[r2SCAN+rVV10] La4PSe3 [I4/mmm]: density = 6.12 g/cm³, energy above competing phases = 11 meV/atom, cohesive energy = 5.77 eV/atom, states at Fermi level = 0.48 per eV per atom
[PBEsol] cubic IrLu2Li [Fm-3m]: density = 12.08 g/cm³, states at Fermi level = 0.44 per eV per atom
[r2SCAN] orthorhombic magnesium metagermanate [Ibca]: mean electron effective mass = 0.33 m_e
[r2SCAN+rVV10] orthorhombic InMgBr3 [Cmcm]: net magnetic moment = 0.00 μB/atom